DFT results

1. cubic TcK<sub>2</sub>I<sub>6</sub> (Fm-3m, cubic), double counting: following, kelvin: 600: PBEsol+DMFT at 600 K with no U on the anions, paramagnetic largest PM-state long-lived site magnetic moment along one axis calculated with DMFT 2.7 μ_B, largest equal-time local moment along one axis in DMFT 3.01 μ_B
2. orthorhombic CuO (Cccm, orthorhombic), double counting: following, kelvin: 600: PBEsol+DMFT at 600 K, paramagnetic largest PM-state long-lived site magnetic moment along one axis calculated with DMFT 0.8 μ_B, largest equal-time local moment along one axis in DMFT 0.94 μ_B
3. orthorhombic CuLi<sub>2</sub>O<sub>2</sub> (Immm, orthorhombic), double counting: following, kelvin: 600: PBEsol+DMFT at 600 K, paramagnetic largest PM-state long-lived site magnetic moment along one axis calculated with DMFT 0.9 μ_B, largest equal-time local moment along one axis in DMFT 0.95 μ_B
4. Ba2CoMnO6 (C2/m), double counting: following, kelvin: 600: PBEsol+DMFT at 600 K, paramagnetic largest PM-state long-lived site magnetic moment along one axis calculated with DMFT 2.9 μ_B, largest equal-time local moment along one axis in DMFT 3.09 μ_B
5. tetragonal FeNaK<sub>2</sub>O<sub>2</sub> (P4/nmm, tetragonal), double counting: fixed, kelvin: 1200: PBEsol+DMFT at 1200 K with a fixed double counting, paramagnetic largest PM-state long-lived site magnetic moment along one axis calculated with DMFT 3.0 μ_B, largest equal-time local moment along one axis in DMFT 3.10 μ_B
6. MnScF6 (P4/m), double counting: following, kelvin: 600: PBEsol+DMFT at 600 K, paramagnetic largest PM-state long-lived site magnetic moment along one axis calculated with DMFT 3.9 μ_B, largest equal-time local moment along one axis in DMFT 3.95 μ_B
7. monoclinic NbCoBr<sub>6</sub> (C2, monoclinic), double counting: fixed, kelvin: 600: PBEsol+DMFT at 600 K with a fixed double counting, paramagnetic largest PM-state long-lived site magnetic moment along one axis calculated with DMFT 2.2 μ_B, largest equal-time local moment along one axis in DMFT 2.26 μ_B
8. cubic PdNa<sub>6</sub>I<sub>8</sub> (Fm-3m, cubic), double counting: following, kelvin: 600: PBEsol+DMFT at 600 K, paramagnetic largest PM-state long-lived site magnetic moment along one axis calculated with DMFT 1.1 μ_B, largest equal-time local moment along one axis in DMFT 1.27 μ_B
9. rhombohedral MnBO<sub>3</sub> (R-3, rhombohedral), double counting: following, kelvin: 600: PBEsol+DMFT at 600 K, paramagnetic largest PM-state long-lived site magnetic moment along one axis calculated with DMFT 4.8 μ_B, largest equal-time local moment along one axis in DMFT 4.84 μ_B
10. triclinic AlNiLi<sub>2</sub>O<sub>4</sub> (P-1, triclinic), double counting: fixed, kelvin: 600: PBEsol+DMFT at 600 K with a fixed double counting, paramagnetic largest PM-state long-lived site magnetic moment along one axis calculated with DMFT 1.0 μ_B, largest equal-time local moment along one axis in DMFT 1.34 μ_B
11. orthorhombic CoLi<sub>2</sub>Cl<sub>4</sub> (Cmmm, orthorhombic), j: 0.44, double counting: following, kelvin: 600: PBEsol+DMFT at 600 K with J = 0.44 eV, paramagnetic largest PM-state long-lived site magnetic moment along one axis calculated with DMFT 2.9 μ_B, largest equal-time local moment along one axis in DMFT 2.88 μ_B
12. cubic CrInCs<sub>2</sub>Cl<sub>6</sub> (Fm-3m, cubic), double counting: following, kelvin: 600: PBEsol+DMFT at 600 K, paramagnetic largest PM-state long-lived site magnetic moment along one axis calculated with DMFT 3.3 μ_B
13. trigonal CoBaTeO<sub>6</sub> (P312, trigonal), double counting: fixed, kelvin: 600: PBEsol+DMFT at 600 K with a fixed double counting, paramagnetic largest PM-state long-lived site magnetic moment along one axis calculated with DMFT 1.0 μ_B, largest equal-time local moment along one axis in DMFT 1.55 μ_B
14. rhombohedral VNbCl<sub>6</sub> (R3, rhombohedral), double counting: following, kelvin: 600: PBEsol+DMFT at 600 K, paramagnetic largest PM-state long-lived site magnetic moment along one axis calculated with DMFT 3.0 μ_B, largest equal-time local moment along one axis in DMFT 3.07 μ_B
15. Y2CuO4 (Cmce), double counting: following, kelvin: 600: PBEsol+DMFT at 600 K, paramagnetic largest PM-state long-lived site magnetic moment along one axis calculated with DMFT 0.8 μ_B, largest equal-time local moment along one axis in DMFT 0.91 μ_B
16. rhombohedral TiMnLiI<sub>6</sub> (R3, rhombohedral): PBEsol+DMFT at 600 K, paramagnetic largest PM-state long-lived site magnetic moment along one axis calculated with DMFT 4.8 μ_B, paramagnetic DFT+DMFT gap 0.5 eV